| formula | symmetry | case | method | remark | result |
|---|---|---|---|---|---|
| hydrogen-passivated silicon (001) 2×1 surface at +1.5% strain parallel to the surface | - | reaction H* + H* → H2(g) (recombinative desorption; both atoms leave one Si atom) with both atoms from the first of two neighbouring top atoms that aren't dimerised (SiH-H and SiH-H), surface supercell of 2.44 nm² | ωB97M-V//r²SCAN+rVV10 | not checked against measurements | ΔE to the non-interacting products (reaction energy) 1.94 eV; E_rxn, adsorbed final state, no desorption 2.04 eV |
| amorphous mixed oxide of indium, gallium and zinc in the atomic proportions 3:1:2 | - | O atom (bonded to 2 In and 2 Ga at 1.87 to 2.42 Å), pristine structure from quench run 7 | r2SCAN meta-GGA | such values missed their lab check; a learned potential made the glass; the sign means little, as η is near 1 | C_Q(¹⁷O) 2.30 MHz; asymmetry parameter η of the electric field gradient tensor 0.97 |
| ligand-exchange equilibrium [BF(OH)3]⁻ + HF ⇌ [BF2(OH)2]⁻ + H2O in water | - | - | ωB97M-V/SMD//B3LYP-D4 with 12 explicit outer waters | not checked against measurements, and ωB97M-V/SMD's mean absolute error on binding constants is 1.8 log units | log K value for the reaction at 25 °C 4.7; standard molar Gibbs energy of reaction at 25 °C -27.0 kJ mol⁻¹ |
| α-quartz SiO2 | No. 154 | Ir_Si defect, total magnetization (μB): 2 for q = +1, 3 for q = 0, metastable minimum for q = +1 | DD-r²SCAN | such values missed their lab check | vertical photoluminescence energy for electron capture at charge +1 6.31 eV; E_abs for electron photoemission to the conduction band from q = 0 (vertical) 9.00 eV; vertical emission energy for recombination of a valence band hole with the defect in charge state 0 1.58 eV; vertical hole photoionization energy of the defect in charge state +1 4.27 eV |
| CH3N(CH2)NH2* → CH2N(CH2)NH2* + H* on Cu(111) | - | - | rev-vdW-DF2 | not checked against measurements | reaction energy with each species adsorbed separately 0.47 eV |
| clean Si-Co-Si trilayer-terminated CoSi2(111) | - | C atom (bonded to H and 2 C; one of 3 alike) of intact adsorbed pyridine, θ = 0.91 nm⁻² | RPBE ΔSCF on r²SCAN+rVV10 geometries | its lab check passed, but had no case like this | carbon 1s electron binding energy below the Fermi level after calibration against a single experimental peak 284.92 eV |
| Pca2₁ Hf0.5Zr0.5O2 with 3.12% Zn on cation sites, compensated by vacancies on 1.56% of O sites | - | σ = 0, Zr16Hf15ZnO63 SQS (one configuration), monodomain, direction 1 = longest axis, direction 3 = +P defined from the fluorite structure | r²SCAN+rVV10 | not checked against measurements | elastic stiffness C11 368 GPa; elastic stiffness C22 385 GPa; elastic stiffness C33 385 GPa; elastic stiffness C23 128 GPa; elastic stiffness C13 112 GPa; elastic stiffness C12 142 GPa |
| (10-10) 180° domain wall in R3c LiNbO3 | - | X wall, -3% biaxial strain perpendicular to the polar axis | DFT (PBEsol) | - | wall width 2ξ of a tanh profile 1.8 Å |